DFT results

When CaMg₁₄ZnO₁₆ in Pmmm is calculated with r²SCAN, the distance to the next valence band is 0.63 eV.
When CsLaTeBr₂ in Cmcm is calculated with r²SCAN+rVV10, the distance to the next valence band is 0.00 eV.
We ran r²SCAN+rVV10 on MgS in Pm-3n and found that its distance to the next valence band is 0.00 eV.
We ran r²SCAN on Ca₆ZrO₈ in Fm-3m and found that its distance to the next valence band is 0.00 eV.
We ran r²SCAN+rVV10 on La4N2Te3 in C2/m and found that its distance to the next valence band is 0.01 eV.
We ran r²SCAN on Sr₂LaPaN₄ in P2/m and found that its distance to the next valence band is 0.17 eV.
When C₂₄H₂₄N₂O₁₂ in P-1 is calculated with r²SCAN+rVV10, the distance to the next valence band is 0.00 eV.
When C₁₆H₁₉NO₄ in P2₁ is calculated with r²SCAN+rVV10, the distance to the next valence band is 0.00 eV.
When C₆H₇N₃OS in P-1 is calculated with r²SCAN+rVV10, the distance to the next valence band is 0.06 eV.
We ran r²SCAN on KVTeO6 in P-31c and found that its distance to the next valence band is 0.00 eV.
We ran r²SCAN on Au₃AsS₃ in R3c and found that its distance to the next valence band is 0.24 eV.
We ran r²SCAN on RbH₂PO₄·H₂O in P2₁/c and found that its distance to the next valence band is 0.00 eV.
We ran r²SCAN on K₃Sc₃TiS₈ in R-3m and found that its distance to the next valence band is 0.00 eV.
When Sr2HgO2I2 in C2/m is calculated with r²SCAN+rVV10, the distance to the next valence band is 0.14 eV.
We ran r²SCAN on KNF₆ in R-3m and found that its distance to the next valence band is 0.00 eV.
When Na3Y(CO3)3 in Ama2 is calculated with r²SCAN, the distance to the next valence band is 0.15 eV.
We ran r²SCAN+rVV10 on C₁₀H₉ClN₂O₄ in Pc and found that its distance to the next valence band is 0.30 eV.
We ran r²SCAN on Li2Mg3TiO6 in C2/m and found that its distance to the next valence band is 0.00 eV.
When ZnInGaO₄ in R3m is calculated with r²SCAN, the distance to the next valence band is 0.00 eV.
When RbMg₂Cd₂Sb₃ in Pmmm is calculated with r²SCAN+rVV10, the distance to the next valence band is 0.01 eV.
When Fe2TiSi in Fm-3m is calculated with r²SCAN, the distance to the next valence band is 0.00 eV.
When TbAl₃Cl₁₂ in P3₁12 is calculated with r²SCAN+rVV10, the distance to the next valence band is 0.00 eV.
We ran r²SCAN+rVV10 on RbAuBr₆ in P-1 and found that its distance to the next valence band is 0.06 eV.
We ran r²SCAN on SbAsO4 in C2/c and found that its distance to the next valence band is 0.07 eV.